At the HSE level, the point defect Ti_{Si} in β-Si₃N₄ (remark: less sure for a partly filled d or f shell; the carriers may be the host's own; a charge may not be stable; the host's gap may be too narrow; this method missed its lab check) shows a charge-state transition level (−1/−2) referenced to the VBM of 5.41 eV and a charge-state transition level (−1/−2) under the CBM of 0.36 eV.
According to rev-vdW-DF2, S adatom on free-standing monolayer 2H-MoSe₂ (remark: such values missed their lab check) has a charge-state transition level (0/−1) referenced to the VBM of 1.79 eV, a charge-state transition level (0/−1) under the CBM of -0.29 eV and a vacuum-aligned ε(0/-1) of -3.75 eV.
At the DD-r2SCAN level, a vacancy of C in 4H-SiC (P63mc) (on the quasi-cubic site of C, net spin 0 μB at charge +2 and 1 μB at charge +1) shows a charge-state transition level (+2/+1) referenced to the VBM of 1.76 eV and a charge-state transition level (+2/+1) under the CBM of 1.74 eV.
According to r2SCAN+rVV10 with HSE06 band edges, the point defect Mgᵢ in h-BN (P6₃/mmc) (remark: a lower state may be missing; the carriers may be the host's own; an unsure finite-size correction; the host's gap may be too narrow) has a charge-state transition level (+2/+1) referenced to the VBM of 3.78 eV and a charge-state transition level (+2/+1) under the CBM of 1.73 eV.
At the DD-PBE0 on r2SCAN geometries level, an extra La atom in amorphous SiBCN with 8% H (mean over cells' lowest sites) (remark: not checked against measurements; the glass is a bond-switching model; the guest binds to a flaw of the glass in some cells; this method may prefer other sites; a charge between them is left out, as it didn't stay on the guest) shows a charge-state transition level (+3/+1) referenced to the VBM of 1.52 eV.
According to HISS, the point defect As_{In} in CuAu-I ordered In₀.₅Ga₀.₅As (P4̄m2) (total magnetic moment 0 μB for q = +2 and 1 μB for q = +1) (remark: this method missed its lab check) has a charge-state transition level (+2/+1) referenced to the VBM of 0.57 eV and a charge-state transition level (+2/+1) under the CBM of 0.38 eV.
At the DD-RSH-CAM level, Si on Cd's site in wurtzite CdS (P63mc) shows a charge-state transition level (+2/0) referenced to the VBM of 2.67 eV and a charge-state transition level (+2/0) under the CBM of 0.14 eV.
At the rev-vdW-DF2 level, Ti replacing one P atom in isolated phosphorene (remark: such values missed their lab check) shows a charge-state transition level (+1/0) referenced to the VBM of -0.31 eV, a charge-state transition level (+1/0) under the CBM of 1.09 eV, a vacuum-aligned ε(+1/0) of -5.46 eV, a charge-state transition level (0/−1) referenced to the VBM of 0.93 eV, a charge-state transition level (0/−1) under the CBM of -0.15 eV and a vacuum-aligned ε(0/-1) of -4.22 eV.
According to HSE, interstitial N in alpha-Al2O3 (R-3c) (in its lowest form at each charge) (remark: not checked against measurements) has a charge-state transition level (0/−1) referenced to the VBM of 3.88 eV, a pressure coefficient of ε(0/-1) − E_V of -7 meV/GPa and a d[E_C − ε(0/-1)]/dP of 58 meV/GPa.
According to G₀W₀@r2SCAN + r2SCAN relaxation energies, the point defect Cu_{Y} in YAl₃N₄ (Cm) (chemically ordered alloy) (remark: less sure for a partly filled d or f shell; the host's gap may be too narrow; not converged with the cell's size; not checked against measurements) has a charge-state transition level (−1/−2) referenced to the VBM of 3.15 eV.
According to r2SCAN+rVV10 + SOC, Cu_Ga in free-standing monolayer GaS (remark: such values missed their lab check) has a charge-state transition level (+2/+1) referenced to the VBM of -0.95 eV, a charge-state transition level (+2/+1) under the CBM of 3.76 eV, a vacuum-aligned ε(+2/+1) of -7.45 eV, a charge-state transition level (+1/0) referenced to the VBM of -0.32 eV, a charge-state transition level (+1/0) under the CBM of 3.12 eV and a vacuum-aligned ε(+1/0) of -6.81 eV.
At the r2SCAN with HSE06 band edges level, Sb on Se's site in Zn4SeS3 (P-43m) (an ordered alloy) (remark: a charge may not be stable; an unsure finite-size correction; may be too deep; the host's gap may be too narrow; this method missed its lab check) shows a charge-state transition level (+5/+1) referenced to the VBM of 0.03 eV and a charge-state transition level (+5/+1) under the CBM of 3.00 eV.
According to HSE, Si on Hf's site in HfZrO4 (P21) (an ordered alloy) (remark: a charge may not be stable; the host's gap may be too narrow) has a charge-state transition level (0/−1) referenced to the VBM of 4.93 eV, a charge-state transition level (0/−1) under the CBM of 0.82 eV, a charge-state transition level (−1/−2) referenced to the VBM of 4.97 eV and a charge-state transition level (−1/−2) under the CBM of 0.78 eV.
According to HSE, the point defect Znᵢ in AlN (remark: a lower state may be missing; a charge may not be stable; the host's gap may be too narrow; this method missed its lab check) has a charge-state transition level (0/−1) referenced to the VBM of 5.60 eV and a charge-state transition level (0/−1) under the CBM of 0.00 eV.
According to rev-vdW-DF2, a vacant Sn site in a free-standing single puckered layer of SnSe (remark: a shallow level, mostly set by the cell's size; depends on the cell's size; one charge is never the lowest in HSE06 (negative U); such values missed their lab check) has a charge-state transition level (−1/−2) referenced to the VBM of 0.53 eV, a charge-state transition level (−1/−2) under the CBM of 0.49 eV and a vacuum-aligned ε(-1/-2) of -4.01 eV.
According to r²SCAN, the point defect Ruᵢ in monoclinic HfO₂ (spin state with total moment 0 μB for defect charge 0 and 1 μB for defect charge -1, metastable form of the defect at charge -1) (remark: one charge is never the lowest (negative U); this method missed its lab check) has a charge-state transition level (0/−1) referenced to the VBM of 4.56 eV and a charge-state transition level (0/−1) under the CBM of 0.02 eV.
According to PBEsol on r2SCAN geometries, interstitial Cu in amorphous TiSi₂O₆ (averaged over the lowest-energy site in each cell) (remark: not checked against measurements; a learned potential made the glass) has a charge-state transition level (+2/+1) referenced to the VBM of 0.33 eV.
At the DD-r2SCAN level, the point defect Ru_{Ga} in GaN (spin state with total moment 3 μB for defect charge 0 and 4 μB for defect charge -1, metastable form of the defect at charge 0) (remark: a lower electronic state was found; the spin is unsure) shows a charge-state transition level (0/−1) referenced to the VBM of 2.60 eV and a charge-state transition level (0/−1) under the CBM of 1.09 eV.
At the PBEsol on r2SCAN geometries level, an extra Sn atom in amorphous SiOₓ with x = 1.5 (mean over cells' lowest sites) (remark: not checked against measurements; the glass is a bond-switching model; charge or spin leaves the guest in some cells) shows a charge-state transition level (+1/0) referenced to the VBM of 1.11 eV.
At the HSE level, the point defect Sc_{Ge} in zinc-blende Ge₀.₅Si₀.₅ (remark: less sure for a partly filled d or f shell; not checked against measurements) shows a charge-state transition level (0/−1) referenced to the VBM of 0.35 eV and a charge-state transition level (0/−1) under the CBM of 0.75 eV.
According to DD-RSH-CAM, interstitial P in ferroelectric LiNbO3 (R3c) (remark: a lower state may be missing; an unsure finite-size correction; this method missed its lab check) has a charge-state transition level (+5/+3) referenced to the VBM of 3.86 eV and a charge-state transition level (+5/+3) under the CBM of 2.43 eV.
According to r2SCAN with HSE06 band edges, the point defect Co_{Al} in alpha-AlF₃ (remark: less sure for a partly filled d or f shell; the host's gap may be too narrow; this method missed its lab check) has a charge-state transition level (+1/0) referenced to the VBM of 1.85 eV, a charge-state transition level (+1/0) under the CBM of 8.67 eV, a charge-state transition level (0/−1) referenced to the VBM of 5.16 eV and a charge-state transition level (0/−1) under the CBM of 5.35 eV.
According to HSE, the point defect Pt_{Zr} in tetragonal ZrO₂ (remark: spin-orbit coupling matters here, and is left out; less sure for a partly filled d or f shell; an unsure finite-size correction; the carriers may be the host's own; a charge may not be stable; the host's gap may be too narrow) has a charge-state transition level (+6/+5) referenced to the VBM of 0.42 eV and a charge-state transition level (+6/+5) under the CBM of 5.32 eV.
At the r2SCAN+rVV10 + SOC level, the Ge adatom on free-standing monolayer GeS (puckered) (remark: an unsure charge correction; such values missed their lab check) shows a charge-state transition level (0/−1) referenced to the VBM of 1.88 eV, a charge-state transition level (0/−1) under the CBM of 0.07 eV, a vacuum-aligned ε(0/-1) of -3.45 eV, a charge-state transition level (−1/−2) referenced to the VBM of 2.29 eV, a charge-state transition level (−1/−2) under the CBM of -0.34 eV and a vacuum-aligned ε(-1/-2) of -3.04 eV.